- amorphous gallium-zinc oxide (2:1 Ga:Zn), Ga atom (bonded to 5 O at 1.81 to 2.08 Å), sample 4, generated by quenching, no defect introduced: r²SCAN (remark: such values missed their lab check; a learned potential made the glass) ⁷¹Ga NMR quadrupolar coupling parameter C_Q -19.4 MHz, electric-field-gradient (EFG) asymmetry η 0.77
- amorphous Ga-Zn oxide (Ga:Zn = 5:1), Ga atom (bonded to 4 O; 3.79 Å from the defect) at an O vacancy holding one H (charge +1; as H on metal; the missing O was bonded to 3 Ga; nearest metals Ga at 1.9 Å, Ga at 2.0 Å, Ga at 2.3 Å, Ga at 3.4 Å and Ga at 3.4 Å): r²SCAN (remark: such values missed their lab check; a learned potential made the glass) ⁷¹Ga NMR quadrupolar coupling parameter C_Q 8.1 MHz, electric-field-gradient (EFG) asymmetry η 0.85
- a-Ga2O3, Ga atom (bonded to 5 O at 1.86 to 1.97 Å), sample 7, generated by quenching, no defect introduced: HSE06 on r2SCAN geometries (remark: such values missed their lab check; a learned potential made the glass) ⁷¹Ga NMR quadrupolar coupling parameter C_Q 16.0 MHz